First-principles data

With r2SCAN+D3(BJ), we obtain for a neutral Cu vacancy defect (site 1 of 2) in Cu2 Mg1 O8 P2 in C2, #5 (52-atom simulation cell, with respect to the elemental phases) (remark: doubtful: it includes the strain energy of another functional's geometry) a formation enthalpy of 2.8 eV.
With PET-OMAD-S (machine-learned potential), we obtain for Hf1 Si2 Ta3 in Fmm2, #42 a frequency of the lowest Γ-point optical mode (negative values denote imaginary frequencies) of 95.04 cm-1.
With DFT (LDA), we obtain for the (110) surface of TiV2Cr in P4/mmm (6.2 Å film) an electronic density of states near the Fermi level (within about 0.2 eV) of 1.396 states/eV per atom.
With MS-B86bl, we obtain for a Pb-on-Cd substitution in cinnabar-phase cadmium(II) telluride (1/12 substitution) a theoretical max. energy gap near EF of 0.545 eV and a theoretical energy separation between the highest filled and lowest empty states of 0.545 eV. In the lab, undoped CdTe (phase not stated) shows a band gap of 1.5 eV (unstressed).
Calculations on Ga3 N1 P1 Sb1 in Cm, #8 with DFT-PBEsol yield an electronic density of states near the Fermi level (within about 0.2 eV) of 0.138 states/eV per atom, a GH of 44.44 GPa, a Young's modulus (Voigt–Reuss–Hill average) of 113.5 GPa, a Hill-averaged Poisson ratio of 0.277, an empirical-model Hv of 6.710 GPa and an isotropic aggregate VP of 5.120 km s⁻¹.
With DFT-PBEsol, we obtain for a (001) film of FeF2 (ferrous fluoride) (ca. 10 Å thick, outermost fluorine exchanged for chlorine) a mean nearest-neighbour distance of 2.058 Å, a vertical distance between the top and bottom atoms of 9.595 Å and a nearest-neighbour separation between a substitutional atom and the host film of 2.272 Å.
Calculations on RuBiO4 in P21/c with MACE-MPA-0 (machine-learned potential) yield an E_f of -1.2 eV/atom.
Calculations on Au substituting for Co in LaCo in R-3m (1 in 14) with DFT-r2SCAN yield an electronic density of states near the Fermi level (within about 0.4 eV) of 1.350 states/eV per atom.
With DFT-r2SCAN, we obtain for a Mn-on-Rh substitution in Au1 Rh1 Zr1 in I4mm, #107 (1/9 substitution) a substitutional energy of 0.5 eV.
Calculations on a Mo-on-W substitution (next to 8 W) in V3 W5 in Im-3m, #229 (1/20 substitution) with DFT-HSE06 yield a substitutional energy of 0.0 eV.
With DFT-HSE06, we obtain for a sheet of Nb1 S3 Se1 W1 (remark: doubtful) an electron work function of 6.1 eV.
Calculations on a (110) film of SrCaSn (about 11 Å thick, with Mg for the outermost Ca) with DFT-PBEsol yield an EA of 3.1 eV.